Crystal & Space group & measured & Method & Bandgap calculated with the PBE0 hybrid functional [eV] \\
\hline
Ag1 F6 Ra1 & P-1, no. 2 & - & PBE0 & 2.96 \\
matlockite-type EuIF & - & - & PBE0 & 4.11 \\
CuAl2Cl7 & Cc & - & PBE0 & 5.61 \\
Ti2O3F2 & Cmmm & - & PBE0 & 5.02 \\
Co2SiO4 & I-42d & - & PBE0 & 4.85 \\
As1 Cr1 O4 & I4_1md, no. 109 & - & PBE0 & 2.84 \\
bertrandite Be4Si2O7(OH)2 & - & - & PBE0 & 8.70 \\
B2 Co1 F2 O3 & Cmc2_1, no. 36 & - & PBE0 & 5.92 \\
Hg1 Se4 W2 & P-3m1, no. 164 & - & PBE0 & 1.46 \\
Mg(HF)2(BF4)2 & P21/c & - & PBE0 & 11.32 \\
Al1 N3 Si1 Sr1 & Cc, no. 9 & - & PBE0 & 5.33 \\
Br6 Lu1 Na1 Rb2 & P2_1/c, no. 14 & - & PBE0 & 6.56 \\
tetragonal inverse spinel Mg2SnO4 & - & - & PBE0 & 5.47 \\
zircon-type PuSiO4 & - & - & PBE0 & 3.88 \\
F1 Lu1 O1 & P2_1/c, no. 14 & - & PBE0 & 7.20 \\
PbFCl-type EuBrF & P4/nmm & - & PBE0 & 4.03 \\
Fe1 Mn2 O3 & C2/c, no. 15 & - & PBE0 & 3.13 \\
F3 Rb1 & R-3m, no. 166 & - & PBE0 & 5.19 \\
B4 Li2 O7 & C2, no. 5 & B4 Li2 O7 (I41cd): optical gap 7.3 eV (absorption edge) & PBE0 & 7.60 \\
F1 N1 O2 Si2 & P2_1, no. 4 & - & PBE0 & 7.63 \\
F7 Ni1 Rh1 & P-1, no. 2 & - & PBE0 & 1.71 \\
B2 Fe1 O4 & P-1, no. 2 & - & PBE0 & 4.79 \\
MnHPO4·H2O & Ama2, no. 40 & - & PBE0 & 5.89 \\
B7 Ca18 F36 N7 & P3, no. 143 & - & PBE0 & 6.64 \\